Relaxed structures from a DFT study of W on Al's site in InAlP2 (P-4m2)

They can include metastable forms and reference structures, such as a clean host or a free molecule. Learned potentials proposed many of the starting structures, and made any amorphous part.

A periodic cell (Al23In24P48W, charge +2, atomic moments summing to 0.8 μB), relaxed in r2SCAN:
96
Lattice="0 8.0328 11.3876 8.0328 -12.0491 0 8.0328 12.0491 0" pbc="T T T"
In 8.044 -0.006 0.006
In 12.04 -0.002 0.006
In 8.043 4.017 0.012
In 12.038 4.021 0.014
P 8.027 -6.033 1.546
P 4.023 -2.001 1.548
P 12.051 -2.013 1.548
P 4.026 6.016 1.543
P 8.023 10.052 1.543
P 8.062 -10.038 1.605
P 8.031 -2.014 1.551
P 3.98 2.009 1.615
P 8.032 2.005 1.553
P 12.049 2.008 1.553
P 8.031 6.026 1.553
P 12.048 6.029 1.557
Al 6.018 -6.017 2.847
Al 10.043 -5.987 2.803
Al 6.031 -2.017 2.846
Al 10.04 -2.012 2.837
Al 6.03 6.032 2.846
Al 10.037 6.029 2.845
Al 6.015 10.033 2.845
Al 10.038 10.002 2.804
W 2.001 2.009 2.86
Al 6.069 2.01 2.893
Al 10.038 2.011 2.857
Al 14.009 2.009 2.893
P 6.025 -4.017 4.139
P 10.044 -4.022 4.136
P 2.005 0.02 4.104
P 6.027 -0.009 4.142
P 10.042 -0.007 4.132
P 14.055 -0.009 4.143
P 2.008 3.995 4.108
P 6.028 4.026 4.148
P 10.042 4.025 4.144
P 14.057 4.027 4.145
P 6.028 8.032 4.137
P 10.041 8.039 4.142
In 8.033 -4.009 5.678
In 4.063 0.009 5.725
In 8.048 0.005 5.695
In 12.034 0.002 5.697
In 4.067 4.004 5.734
In 8.045 4.019 5.708
In 12.039 4.015 5.707
In 16.017 4.006 5.731
In 4.02 8.04 5.679
In 8.031 8.027 5.686
In 12.052 8.024 5.686
In 7.983 12.057 5.73
P 8.037 -6.015 7.232
P 8.029 -2.009 7.232
P 8.027 2.005 7.246
P 12.053 2.003 7.246
P 4.013 6.034 7.233
P 8.032 6.032 7.246
P 12.049 6.028 7.245
P 4.02 10.037 7.235
P 8.041 10.033 7.239
P 12.04 10.036 7.233
P 4.012 2.003 7.265
P 8.034 14.053 7.265
Al 6.027 -2.002 8.527
Al 10.04 -2.008 8.51
Al 10.04 2.018 8.528
Al 2.008 6.014 8.528
Al 6.024 6.018 8.539
Al 10.039 6.027 8.543
Al 14.055 6.018 8.537
Al 6.021 10.04 8.532
Al 10.04 10.042 8.546
Al 6.035 2.011 8.556
Al 6.01 14.057 8.556
Al 10.039 14.057 8.566
P 6.014 -0.012 9.848
P 10.041 -0.008 9.813
P 2.009 4.024 9.838
P 6.022 4.019 9.842
P 10.041 4.014 9.832
P 14.062 4.017 9.84
P 2.011 8.039 9.813
P 6.029 8.037 9.843
P 10.042 8.035 9.834
P 14.053 8.046 9.835
P 6.035 12.034 9.846
P 10.041 12.045 9.839
In 8.045 0.046 11.346
In 0.011 7.994 11.344
In 4.006 7.989 11.348
In 4.004 12.091 11.346
In 4.017 4.009 11.383
In 8.037 4.023 11.377
In 12.047 4.026 11.375
In 8.033 16.057 11.383

A periodic cell (Al11In12P24W, charge +3), relaxed in HSE06:
48
Lattice="-4.0164 -8.0328 -5.6938 4.0164 -8.0328 5.6938 -8.0328 4.0164 5.6938" pbc="T T T"
Al -6.09 -6.016 -2.782
W -2.011 -6.03 -2.833
P -6.03 -8.043 -1.565
P -2.005 -7.996 -1.6
P -2.019 -4.073 -1.591
P -2.016 -12.062 -1.537
P -6.022 -3.984 -1.545
In -4.091 -8.02 0.037
In -8.06 -4.091 -0.044
In -4.093 -4.036 0.068
P -3.999 -10.04 1.528
P -8.032 -6.028 1.547
P -4.024 -1.999 1.54
P 0.071 -14.061 1.617
P -0.018 -10.048 1.552
P -4.01 -6.035 1.567
P -0.009 -6.036 1.576
P -8.115 -1.997 1.615
P -0.03 -2.015 1.55
Al -6.018 -10.028 2.806
Al -2.026 -10.016 2.849
Al -10.047 -6.093 2.788
Al -6.026 -6.023 2.841
Al -2.017 -6.027 2.877
Al -5.97 -2.006 2.912
Al -2.033 -2.029 2.862
P -6.014 -12.03 4.109
P -6.017 -8.039 4.118
P -6.022 -4.029 4.138
P -2.012 -4.022 4.148
P -6.025 0.022 4.134
P -1.998 -8.042 4.165
P 2.004 -8.024 4.161
In -8.006 -7.958 5.628
In -4.028 -7.937 5.641
In -8.002 3.93 5.63
In 0.001 -8.02 5.708
In -7.958 -3.996 5.729
In -4.006 -4.001 5.692
In -0.013 -4.012 5.691
In -7.959 -0.032 5.737
In -4.017 -0.011 5.687
P 0.016 -6.012 7.233
P -4.019 -2.003 7.234
P -4.007 -6.015 7.254
Al -6.021 -5.961 8.489
Al -1.985 -6.016 8.528
Al -6.006 -2.01 8.533

A periodic cell (Al11In12P24W, charge +2, net moment 1 μB), relaxed in HSE06:
48
Lattice="-4.0164 -8.0328 -5.6938 4.0164 -8.0328 5.6938 -8.0328 4.0164 5.6938" pbc="T T T"
Al -6.078 -6.022 -2.788
W -2.016 -6.026 -2.844
P -2.015 -8.027 -1.601
P -2.02 -4.026 -1.598
P -2.014 -12.062 -1.544
P -6.03 -8.045 -1.549
P -6.023 -3.991 -1.535
In -4.064 -8.022 0.029
In -8.054 -4.056 -0.024
In -4.06 -4.03 0.05
P -4.002 -10.043 1.532
P -0.019 -10.046 1.539
P -8.027 -6.022 1.545
P -4.014 -2.002 1.546
P -0.025 -2.009 1.543
P 0.015 -14.052 1.608
P -4.009 -6.03 1.563
P -0.011 -6.032 1.562
P -8.063 -1.996 1.618
Al -6.02 -10.032 2.815
Al -2.019 -10.028 2.849
Al -10.044 -6.077 2.794
Al -6.023 -6.023 2.844
Al -2.013 -6.028 2.872
Al -5.978 -2.007 2.903
Al -2.02 -2.02 2.859
P -6.014 -12.034 4.118
P -6.019 -8.038 4.122
P -6.019 -4.028 4.146
P -2.008 -4.02 4.146
P -6.021 0.017 4.147
P -2 -8.044 4.161
P 2.002 -8.024 4.153
In -8.013 -7.989 5.643
In -8.01 3.965 5.644
In -4.027 -7.973 5.657
In 0.002 -8.023 5.708
In -7.988 -4.001 5.71
In -4.004 -4.008 5.692
In -0.008 -4.017 5.692
In -7.993 -0.022 5.718
In -4.016 -0.007 5.699
P -4.005 -6.019 7.244
P 0.007 -6.016 7.24
P -4.019 -2.008 7.237
Al -6.025 -5.976 8.49
Al -1.994 -6.022 8.535
Al -6.016 -2.011 8.531

A periodic cell (Al11In12P24W, charge +1, net moment 2 μB), relaxed in HSE06:
48
Lattice="-4.0164 -8.0328 -5.6938 4.0164 -8.0328 5.6938 -8.0328 4.0164 5.6938" pbc="T T T"
Al -6.053 -6.027 -2.821
W -2.012 -6.025 -2.847
P -6.028 -8.041 -1.55
P -2.016 -8.026 -1.565
P -2.015 -4.023 -1.564
P -2.01 -12.052 -1.545
P -6.025 -4.008 -1.548
In -4.046 -8.032 0.018
In -8.04 -4.036 -0.011
In -4.043 -4.024 0.024
P -4.015 -10.043 1.546
P -0.01 -10.042 1.546
P -8.029 -6.024 1.545
P -4.018 -2.007 1.544
P -0.012 -2.005 1.548
P 0.007 -14.054 1.559
P -4.016 -6.029 1.552
P 0.001 -6.027 1.552
P -8.046 -2.001 1.565
Al -6.026 -10.038 2.84
Al -2.016 -10.033 2.85
Al -10.041 -6.05 2.818
Al -6.024 -6.023 2.848
Al -2.009 -6.025 2.853
Al -6 -2.006 2.876
Al -2.015 -2.017 2.852
P -6.019 -12.046 4.137
P -6.019 -8.033 4.138
P -2.007 -8.034 4.15
P -6.023 -4.019 4.146
P -2.008 -4.02 4.144
P -6.028 0.008 4.148
P 2.005 -8.03 4.15
In -8.022 -8.005 5.669
In -4.02 -8 5.679
In -0.001 -8.029 5.699
In -8.01 -4.01 5.704
In -4.009 -4.011 5.694
In -0.004 -4.013 5.693
In -8.012 -0.005 5.71
In -4.017 -0.003 5.696
In -8.021 3.99 5.669
P -4.01 -6.019 7.242
P 0.002 -6.019 7.236
P -4.017 -2.007 7.24
Al -6.023 -5.998 8.512
Al -2.001 -6.023 8.539
Al -6.018 -2.008 8.537

A periodic cell (Al11In12P24W, net moment 1 μB), relaxed in HSE06:
48
Lattice="-4.0164 -8.0328 -5.6938 4.0164 -8.0328 5.6938 -8.0328 4.0164 5.6938" pbc="T T T"
Al -6.039 -6.027 -2.849
P -2.005 -12.051 -1.554
P -2.011 -8.005 -1.566
P -6.02 -4.017 -1.554
P -2.011 -4.034 -1.571
P -6.024 -8.036 -1.55
In -8.028 -8.029 0.002
In -4.019 -8.037 0.004
In -8.023 -4.014 -0.002
In -4.016 -4.018 0.005
In 0.001 -4.005 0
P -4.014 -10.045 1.547
P -0.002 -10.043 1.538
P -8.022 -6.02 1.545
P -4.009 -6.028 1.544
P 0.006 -6.021 1.537
P -3.999 -2.005 1.543
P 0.008 -1.999 1.547
P 0.01 -14.053 1.551
P -8.037 -1.997 1.562
Al -6.023 -10.042 2.845
Al -2.006 -10.041 2.843
Al -10.031 -6.025 2.843
Al -6.015 -6.022 2.845
Al -2 -6.022 2.841
W -10.039 -2.006 2.831
Al -6 -2.005 2.849
Al -1.995 -2.007 2.845
P -6.013 -12.049 4.144
P -6.013 -8.032 4.138
P -1.999 -8.032 4.137
P 2.007 -8.028 4.136
P -6.017 -4.016 4.143
P -2.001 -4.016 4.138
P -6.021 0.004 4.148
In -8.023 -8.025 5.675
In -4.007 -8.022 5.686
In 0.006 -8.031 5.691
In -8.025 -4.013 5.69
In -4.007 -4.016 5.69
In 0.004 -4.016 5.69
P -4.011 -6.02 7.238
P -0.009 -6.022 7.235
P -4.014 -2.008 7.238
Al -6.024 -6.016 8.53
Al -2.009 -6.024 8.542
Al -6.022 -2.007 8.533
In -4.009 -4.02 11.37

A periodic cell (Al11In12P24W, charge -2, net moment 1 μB), relaxed in HSE06 with forces of up to 0.16 eV/Å left:
48
Lattice="-4.0164 -8.0328 -5.6938 4.0164 -8.0328 5.6938 -8.0328 4.0164 5.6938" pbc="T T T"
Al -6.029 -6.055 -2.881
Al -2.004 -10.005 -2.817
P -2.031 -12.048 -1.568
P -2.018 -7.935 -1.624
P -6.01 -4.06 -1.577
P -2.017 -4.134 -1.629
P -6.019 -8.043 -1.54
In -0.039 -12.088 0.01
In -3.966 -8.065 -0.03
In -0.058 -8.058 -0.04
In -8.001 -4.027 -0.014
In -3.967 -4.021 -0.037
In -0.059 -3.989 -0.043
P -0.009 -10.052 1.535
P -4.014 -6.044 1.527
P 0.002 -6.025 1.509
P -7.937 -2.022 1.524
P -0.003 -14.064 1.573
P -4.034 -10.064 1.57
P -8.026 -6.033 1.553
P -3.973 -2.025 1.561
P 0.02 -2.008 1.552
W -9.977 -2.022 2.703
Al -2.009 -10.074 2.843
Al -6.008 -6.042 2.846
Al -2.001 -6.036 2.815
Al 1.979 -6.035 2.839
Al -5.974 -2.011 2.843
Al -6.035 -10.069 2.868
Al 1.981 -10.099 2.872
Al -1.974 -2.007 2.85
P 1.985 -8.056 4.123
P -2.007 -8.042 4.12
P -6.027 -4.027 4.141
P -2.008 -4.033 4.136
P -6.043 -12.074 4.166
P -6.037 -8.05 4.151
P -6.029 -0.004 4.153
In -4.012 -8.051 5.694
In -0.011 -8.062 5.696
In 3.976 -8.013 5.707
In -4.024 -4.037 5.692
In -0.008 -4.029 5.701
In -4.015 -0.001 5.694
P -4.043 -6.035 7.244
P -0.04 -6.043 7.236
P -4.027 -2.022 7.245
Al -2.036 -6.034 8.546

A periodic cell (Al11In12P24W, charge -3), relaxed in HSE06 with forces of up to 0.18 eV/Å left:
48
Lattice="-4.0164 -8.0328 -5.6938 4.0164 -8.0328 5.6938 -8.0328 4.0164 5.6938" pbc="T T T"
Al -5.96 -6.051 -2.911
Al -2.02 -9.965 -2.815
P -2 -7.861 -1.686
P -2.01 -4.199 -1.703
P -2.056 -12.027 -1.574
P -6.02 -4.081 -1.564
P -5.989 -8.021 -1.528
In -3.934 -3.994 -0.054
In -0.108 -3.992 -0.053
In -0.082 -15.999 0.024
In -0.078 -12.125 0.022
In -3.912 -8.067 -0.028
In -8.011 -8.033 0.009
In -0.104 -8.048 -0.036
In -8.066 -4.082 -0.046
P -7.733 -2.046 1.408
P -0.043 -10.059 1.526
P -4.013 -6.028 1.53
P -0.019 -6.018 1.522
P 0.019 -1.998 1.536
P 0.128 -14.056 1.605
P -4.046 -10.067 1.593
P -8.032 -6.043 1.566
P -3.953 -2.019 1.601
W -9.752 -2.02 2.574
Al -6.002 -6.032 2.848
Al -2.019 -6.04 2.834
Al -6.054 -10.073 2.869
Al -2.026 -10.081 2.873
Al 1.946 -10.128 2.873
Al 1.951 -6.036 2.86
Al -5.924 -2.014 2.915
Al -1.954 -1.989 2.867
P -6.096 -12.089 4.146
P 1.944 -8.076 4.123
P -6.098 -8.046 4.122
P -2.067 -8.042 4.149
P -2.013 -4.026 4.145
P -6.032 -4.035 4.176
P -6.03 0.004 4.183
In -0.055 -8.082 5.701
In -4.128 -8.03 5.709
In -4.022 -4.04 5.714
In -0.018 -4.03 5.718
P -0.019 -6.056 7.24
P -4.057 -6.031 7.263
P -4.05 -2.019 7.26
Al -2.029 -6.046 8.544

A periodic cell (Al11In12P24W, charge -1, net moment 2 μB), relaxed in HSE06 with forces of up to 0.11 eV/Å left:
48
Lattice="-4.0164 -8.0328 -5.6938 4.0164 -8.0328 5.6938 -8.0328 4.0164 5.6938" pbc="T T T"
Al -1.998 -10.005 -2.817
Al -6.094 -6.031 -2.844
P -2.014 -12.043 -1.552
P -2.008 -7.941 -1.596
P -2.012 -4.104 -1.608
P -6.028 -8.035 -1.538
P -6.03 -4.024 -1.549
In -4.017 -12.05 0.011
In -0.015 -12.056 0.01
In -8.031 -8.022 0.015
In -3.984 -8.036 -0.024
In -0.027 -8.032 -0.026
In -8.015 -4.003 0.023
In -3.985 -4.025 -0.025
In -0.038 -4.003 -0.028
In -0.021 0.005 0.014
P -0.012 -10.04 1.544
P -4.008 -6.03 1.541
P 0.003 -6.019 1.528
P -3.957 -2.017 1.545
P -0.1 -14.057 1.565
P -4.03 -10.04 1.557
P -8.018 -6.021 1.566
P -7.936 -1.996 1.573
P 0.027 -2.008 1.553
W -10.042 -2.01 2.688
Al -2.016 -10.051 2.847
Al -1.999 -6.022 2.836
Al 1.993 -6.025 2.849
Al 1.982 -10.069 2.874
Al -6.029 -10.044 2.866
Al -6.003 -6.026 2.858
Al -5.949 -2.003 2.851
Al -1.97 -2.002 2.85
P -2.005 -8.031 4.136
P 1.996 -8.037 4.139
P -2.004 -4.016 4.147
P -6.028 -12.044 4.176
P -6.023 -8.035 4.165
P -6.015 -4.014 4.15
P -6.023 0.002 4.159
In -3.999 -8.031 5.709
In -0.003 -8.037 5.703
In -4.014 -4.019 5.704
P -0.067 -6.024 7.247
P -4.042 -6.019 7.256
P -4.021 -2.006 7.253
Al -2.047 -6.019 8.567

A periodic cell (Al11In12P24W, charge -1), relaxed in HSE06:
48
Lattice="-4.0164 -8.0328 -5.6938 4.0164 -8.0328 5.6938 -8.0328 4.0164 5.6938" pbc="T T T"
Al -6.026 -6.033 -2.864
Al -2.004 -10.028 -2.839
P -2.016 -12.045 -1.559
P -2.013 -7.99 -1.587
P -2.016 -4.057 -1.59
P -6.023 -4.032 -1.561
P -6.03 -8.035 -1.544
In -0.012 -16.05 0.002
In -0.015 -12.058 0.003
In -4.017 -12.045 0.002
In -8.031 -8.028 0.01
In -3.999 -8.046 -0.009
In -0.023 -8.044 -0.015
In -8.009 -3.998 0.012
In -3.998 -4.007 -0.014
In -0.027 -3.989 -0.014
P -0.005 -10.041 1.545
P -4.013 -6.027 1.536
P 0.003 -6.018 1.527
P 0.012 -14.054 1.56
P -4.024 -10.044 1.566
P -8.024 -6.021 1.553
P -8.045 -2.004 1.577
P -4.008 -2.007 1.556
P 0.003 -1.995 1.556
Al -6.012 -6.025 2.848
Al -2.001 -6.025 2.83
Al 1.993 -6.023 2.844
W -10.041 -2.012 2.829
Al -6.018 -2.005 2.844
Al -1.999 -2.006 2.849
Al -6.027 -10.042 2.873
Al -2.006 -10.048 2.85
Al 1.996 -10.049 2.854
P -2.011 -8.029 4.136
P 1.999 -8.034 4.134
P -6.021 -4.017 4.146
P -2.01 -4.021 4.142
P -6.02 -12.055 4.162
P -6.019 -8.027 4.158
P -6.024 0.003 4.156
In -4.005 -8.043 5.713
In -0.004 -8.038 5.693
In -4.018 -4.015 5.702
P -0.015 -6.024 7.239
P -4.017 -6.018 7.251
P -4.017 -2.006 7.257
Al -2.013 -6.024 8.552

A periodic cell (Al11In12P24W, charge -2, net moment 3 μB), relaxed in HSE06:
48
Lattice="-4.0164 -8.0328 -5.6938 4.0164 -8.0328 5.6938 -8.0328 4.0164 5.6938" pbc="T T T"
Al -6.044 -6.028 -2.863
Al -2.007 -9.944 -2.808
P -2.029 -12.011 -1.58
P -1.998 -7.885 -1.578
P -1.99 -4.126 -1.599
P -5.99 -4.03 -1.555
P -6.012 -8.012 -1.519
In -4.012 -12.044 0.005
In -8.04 -8.001 0.005
In -3.953 -8.025 -0.003
In -0.052 -8.021 0.006
In -8.013 -3.982 -0.02
In -3.944 -4.007 -0.014
In -0.053 -3.969 -0.001
P -0.084 -14.054 1.494
P -0.006 -10.064 1.532
P 0.003 -5.996 1.54
P -7.955 -1.986 1.512
P -4.021 -10.047 1.566
P -8.033 -5.989 1.551
P -4.01 -6.012 1.555
P -3.964 -1.994 1.563
P 0.027 -1.959 1.56
W -10.049 -1.996 2.66
Al -1.996 -10.056 2.845
Al -6.031 -10.042 2.85
Al -6.019 -6 2.846
Al -1.994 -6.01 2.837
Al -5.989 -1.986 2.832
Al 1.983 -10.108 2.864
Al 1.986 -6.012 2.855
Al -1.969 -1.974 2.857
P -6.031 -12.048 4.139
P 1.984 -8.051 4.104
P -6.032 -8.023 4.127
P -1.988 -8.025 4.119
P -6.047 -3.991 4.15
P -2.009 -3.999 4.148
P -6.042 0.012 4.157
In -8.048 -8.047 5.671
In -4.013 -8.037 5.671
In 0.006 -8.033 5.694
In 3.995 -8.016 5.669
In -4.035 -4.009 5.691
P -4.045 -6.023 7.228
P -0.045 -6.021 7.244
P -4.029 -1.994 7.243
Al -2.046 -6.023 8.538

A periodic cell (Al11In12P24W, charge -2, net moment 1 μB), relaxed in HSE06 with forces of up to 0.10 eV/Å left:
48
Lattice="-4.0164 -8.0328 -5.6938 4.0164 -8.0328 5.6938 -8.0328 4.0164 5.6938" pbc="T T T"
Al -6.049 -6.026 -2.87
Al -2.003 -9.982 -2.819
P -2.018 -12.026 -1.569
P -2.012 -7.92 -1.623
P -2.008 -4.102 -1.628
P -6.016 -4.029 -1.573
P -6.03 -8.019 -1.545
In -0.021 -16.034 0.011
In -0.027 -12.052 0.008
In -4.016 -12.039 0.003
In -8.036 -8.007 0.001
In -3.973 -8.035 -0.039
In -0.046 -8.034 -0.042
In -7.993 -3.984 0.004
In -3.966 -3.997 -0.039
In -0.046 -3.966 -0.042
P -0.002 -10.027 1.542
P -4.008 -6.019 1.529
P 0.005 -6.002 1.512
P -0.047 -14.043 1.564
P -4.029 -10.037 1.562
P -8.024 -6.01 1.554
P -7.989 -1.993 1.567
P -3.978 -2 1.556
P 0.018 -1.983 1.558
W -10.036 -2 2.72
Al -2.004 -10.05 2.84
Al -6.006 -6.014 2.841
Al -1.996 -6.013 2.822
Al 1.984 -6.012 2.841
Al -5.995 -1.987 2.831
Al -1.981 -1.984 2.849
Al 1.991 -10.071 2.872
Al -6.031 -10.037 2.863
P -2.002 -8.023 4.124
P 2 -8.03 4.125
P -6.022 -4.001 4.133
P -2.007 -4.008 4.138
P -6.026 0.016 4.146
P -6.027 -12.042 4.161
P -6.026 -8.021 4.151
In -3.998 -8.038 5.704
In 0.002 -8.033 5.696
In -4.026 -4.008 5.69
P -4.036 -6.007 7.242
P -0.048 -6.015 7.237
P -4.024 -1.994 7.246
Al -2.039 -6.009 8.548

A periodic cell (Al11In12P24W, net moment 3 μB), relaxed in HSE06:
48
Lattice="-4.0164 -8.0328 -5.6938 4.0164 -8.0328 5.6938 -8.0328 4.0164 5.6938" pbc="T T T"
Al -6.116 -6.029 -2.831
P -6.033 -8.04 -1.551
P -2.016 -8.011 -1.58
P -6.037 -4.015 -1.551
P -2.005 -4.039 -1.585
P -2.012 -12.051 -1.544
In -0.009 -12.052 0.008
In -4.022 -12.045 0.006
In -8.026 -8.03 0.014
In -4.019 -8.034 -0.016
In -8.024 -4.004 0.021
In -4.013 -4.028 -0.019
In -0.013 0.003 0.009
P -4.026 -10.036 1.549
P -0.017 -10.036 1.54
P -4.011 -6.03 1.537
P 0.002 -6.027 1.531
P -3.96 -2.02 1.534
P 0.017 -2.011 1.541
P -0.107 -14.057 1.59
P -8.016 -6.021 1.558
P -7.93 -1.993 1.595
W -10.043 -2.01 2.747
Al -2.02 -10.039 2.846
Al 1.99 -10.03 2.838
Al -10.032 -6.032 2.839
Al -2.003 -6.025 2.837
Al 2.001 -6.025 2.842
Al -1.979 -2.015 2.847
Al -6.027 -10.038 2.859
Al -6.006 -6.029 2.857
Al -5.931 -2.004 2.863
P -2.01 -8.031 4.141
P 1.998 -8.028 4.149
P -6.007 -4.017 4.146
P -2.005 -4.022 4.142
P -6.027 -12.036 4.172
P -6.023 -8.037 4.165
P -6.014 0.005 4.153
In -4.005 -8.025 5.704
In -0.008 -8.034 5.702
In -8.033 -4.015 5.668
In -4.006 -4.015 5.701
In -8.033 -0.001 5.675
P -0.065 -6.019 7.239
P -4.017 -2.007 7.25
P -4.032 -6.018 7.25
Al -2.038 -6.014 8.564

A periodic cell (Al11In12P24W, charge +3), relaxed in DD-RSH-CAM:
48
Lattice="-4.0164 -8.0328 -5.6938 4.0164 -8.0328 5.6938 -8.0328 4.0164 5.6938" pbc="T T T"
Al -6.091 -6.016 -2.782
W -2.012 -6.03 -2.834
P -6.028 -8.044 -1.571
P -2.005 -7.997 -1.61
P -2.019 -4.073 -1.6
P -6.02 -3.983 -1.551
P -2.016 -12.063 -1.542
In -4.088 -8.019 0.035
In -8.06 -4.087 -0.043
In -4.091 -4.036 0.067
P -3.999 -10.04 1.534
P -4.024 -1.998 1.546
P 0.07 -14.062 1.625
P -0.018 -10.05 1.558
P -8.032 -6.027 1.552
P -4.01 -6.036 1.573
P -0.01 -6.036 1.583
P -8.115 -1.996 1.623
P -0.032 -2.014 1.557
Al -6.018 -10.028 2.806
Al -2.026 -10.016 2.849
Al -10.048 -6.095 2.788
Al -6.026 -6.023 2.842
Al -2.017 -6.027 2.878
Al -5.969 -2.006 2.913
Al -2.034 -2.029 2.863
P -6.013 -12.029 4.103
P -6.016 -8.039 4.112
P -6.024 -4.029 4.132
P -2.012 -4.023 4.142
P -6.028 0.023 4.128
P -1.998 -8.041 4.159
P 2.005 -8.022 4.156
In -8.005 -7.962 5.629
In -4.028 -7.941 5.642
In -8 3.933 5.632
In 0.002 -8.02 5.707
In -7.96 -3.996 5.729
In -4.007 -4.002 5.691
In -0.013 -4.012 5.691
In -7.962 -0.032 5.737
In -4.017 -0.01 5.686
P 0.015 -6.012 7.238
P -4.018 -2.003 7.239
P -4.006 -6.016 7.26
Al -6.021 -5.96 8.489
Al -1.985 -6.015 8.529
Al -6.005 -2.01 8.533

A periodic cell (Al11In12P24W, charge +2, net moment 1 μB), relaxed in DD-RSH-CAM:
48
Lattice="-4.0164 -8.0328 -5.6938 4.0164 -8.0328 5.6938 -8.0328 4.0164 5.6938" pbc="T T T"
Al -6.079 -6.022 -2.786
W -2.016 -6.026 -2.845
P -6.029 -8.046 -1.554
P -2.015 -8.028 -1.609
P -2.021 -4.024 -1.606
P -2.014 -12.062 -1.55
P -6.021 -3.99 -1.541
In -4.062 -8.022 0.029
In -8.053 -4.052 -0.024
In -4.058 -4.03 0.05
P -4.002 -10.043 1.539
P -0.02 -10.049 1.545
P -8.027 -6.021 1.549
P -0.026 -2.007 1.549
P 0.012 -14.052 1.615
P -4.009 -6.03 1.57
P -0.011 -6.033 1.569
P -8.061 -1.995 1.625
P -4.014 -2.001 1.552
Al -6.02 -10.032 2.815
Al -2.019 -10.028 2.849
Al -10.044 -6.078 2.794
Al -6.023 -6.023 2.844
Al -2.014 -6.029 2.872
Al -5.977 -2.006 2.905
Al -2.021 -2.021 2.86
P -6.013 -12.034 4.111
P -6.018 -8.038 4.115
P 2.002 -8.023 4.147
P -6.021 -4.029 4.14
P -2.008 -4.02 4.14
P -6.022 0.017 4.142
P -2 -8.043 4.154
In -8.012 -7.992 5.643
In -4.027 -7.976 5.657
In 0.002 -8.023 5.707
In -7.991 -4.002 5.71
In -4.005 -4.009 5.692
In -0.008 -4.017 5.692
In -7.996 -0.021 5.718
In -4.016 -0.007 5.698
P -4.004 -6.021 7.25
P 0.007 -6.016 7.246
P -4.019 -2.008 7.243
Al -6.025 -5.975 8.489
Al -1.994 -6.021 8.536
Al -6.015 -2.011 8.531
In -3.993 -4.064 11.339

A periodic cell (Al11In12P24W, charge +1, net moment 2 μB), relaxed in DD-RSH-CAM:
48
Lattice="-4.0164 -8.0328 -5.6938 4.0164 -8.0328 5.6938 -8.0328 4.0164 5.6938" pbc="T T T"
Al -6.055 -6.026 -2.819
W -2.011 -6.027 -2.838
P -2.014 -12.056 -1.556
P -6.034 -8.041 -1.562
P -2.016 -8.034 -1.57
P -6.024 -4.007 -1.558
P -2.017 -4.018 -1.57
In -8.031 -8.035 0.007
In -4.051 -8.031 0.019
In -8.037 -4.04 -0.012
In -4.046 -4.021 0.029
P -4.012 -10.042 1.55
P 0.008 -14.051 1.567
P -0.012 -10.037 1.552
P -8.029 -6.025 1.556
P -4.015 -6.027 1.561
P -0.007 -6.026 1.562
P -8.051 -2 1.57
P -4.021 -2.003 1.556
P -0.018 -2.01 1.556
Al -6.022 -10.036 2.836
Al -2.015 -10.036 2.848
Al -10.043 -6.056 2.815
Al -6.022 -6.026 2.847
Al -2.012 -6.029 2.858
Al -6.003 -2.007 2.878
Al -2.018 -2.017 2.855
P -6.018 -12.043 4.125
P -6.019 -8.034 4.128
P -2.005 -8.04 4.14
P 2.005 -8.028 4.14
P -6.018 -4.023 4.134
P -2.008 -4.021 4.134
P -6.019 0.009 4.136
In -8.023 -8.002 5.668
In -4.016 -7.993 5.68
In 0.001 -8.03 5.699
In -8.003 -4.007 5.704
In -4.007 -4.007 5.695
In -0.004 -4.016 5.694
In -8.006 -0.007 5.709
In -8.02 3.987 5.67
P 0.003 -6.021 7.245
P -4.007 -6.011 7.253
P -4.017 -2.005 7.251
Al -6.023 -5.994 8.51
Al -1.998 -6.022 8.541
Al -6.021 -2.01 8.531

A periodic cell (Al11In12P24W, net moment 1 μB), relaxed in DD-RSH-CAM:
48
Lattice="-4.0164 -8.0328 -5.6938 4.0164 -8.0328 5.6938 -8.0328 4.0164 5.6938" pbc="T T T"
Al -6.039 -6.027 -2.849
P -2.006 -12.051 -1.56
P -6.024 -8.036 -1.555
P -2.011 -8.006 -1.571
P -6.019 -4.017 -1.56
P -2.011 -4.033 -1.576
In -8.028 -8.029 0.002
In -4.019 -8.036 0.004
In -8.022 -4.013 -0.002
In -4.016 -4.018 0.006
In 0.001 -4.006 0
P -0.002 -10.044 1.544
P -4.01 -6.028 1.55
P 0.005 -6.022 1.543
P -3.999 -2.005 1.549
P 0.007 -14.053 1.555
P -4.014 -10.045 1.552
P -8.022 -6.02 1.55
P -8.035 -1.998 1.568
P 0.008 -1.998 1.553
Al -6.023 -10.041 2.845
Al -2.005 -10.042 2.844
Al -10.031 -6.025 2.843
Al -6.015 -6.022 2.845
Al -2 -6.023 2.842
W -10.041 -2.006 2.829
Al -6 -2.005 2.849
Al -1.995 -2.007 2.845
P -6.011 -12.048 4.137
P -6.013 -8.032 4.132
P -2 -8.033 4.132
P 2.008 -8.028 4.131
P -6.017 -4.015 4.138
P -2.001 -4.016 4.132
P -6.021 0.005 4.143
In -8.023 -8.025 5.675
In -4.007 -8.023 5.686
In 0.006 -8.031 5.691
In -8.026 -4.014 5.69
In -4.007 -4.016 5.69
In 0.004 -4.016 5.689
P -4.011 -6.021 7.244
P -0.009 -6.022 7.241
P -4.014 -2.008 7.244
Al -6.024 -6.017 8.531
Al -2.009 -6.024 8.542
Al -6.022 -2.007 8.534
In -4.007 -4.02 11.37
